Calculations on trigonal Ga2InAsSb2 (P3m1, trigonal) (-4.5% (10-10) biaxial strain) with HISS yield a mean atomic volume of 26.7 A^3/atom.
Calculations on tetragonal Ru4FeMnTa2 (I4/mmm, tetragonal) with r²SCAN (remark: without LO-TO splitting) yield a highest phonon wavenumber at q = 0 (without LO–TO splitting) of 269 1/cm.